Computed values

K2WCl4F2 [C2/m] by r2SCAN+U+rVV10 shifted to the HSE06 gap → refractive index at 589 nm in a direction 49° from the a axis 1.73, refractive index at 589 nm at 38° to the c axis 1.87, refractive index at 589 nm nearly normal to the ac plane 1.92
Bi2Ti4O11 (bismuth tetratitanate) [C2/c] by r2SCAN shifted to the HSE06 gap → refractive index at 589 nm in a direction 21° from the a axis 2.36, index of refraction along b at a wavelength of 589 nm 2.44, refractive index at 589 nm at 24° to the c axis 2.47
MgCo4O8 [C2/m] by r2SCAN+U shifted to the HSE06 gap → RI at 589 nm (close to the ab-plane normal) 2.34, index of refraction along b at a wavelength of 589 nm 2.90, refractive index at 589 nm in a direction 3° from the a axis 2.95
C3S2Cl4 [P21/c] by r2SCAN+rVV10 shifted to the HSE06 gap → refractive index at 589 nm in a direction 12° from the a axis 1.65, index of refraction along b at a wavelength of 589 nm 2.28, refractive index at 589 nm at 46° to the c axis 2.30